Computed values

Within HSE06, the (010) surface of Sc2Se3 (Fddd) (ending in Sc2Se3 over Sc2Se3, from the bulk band edges) is found to have an ionization energy of 5.7 eV.
Within HSE06, monoclinic La15GdO24(001) (#5) (La3GdO6 termination above LaO2, from the bulk band edges) is found to have an ionization energy of 5.1 eV.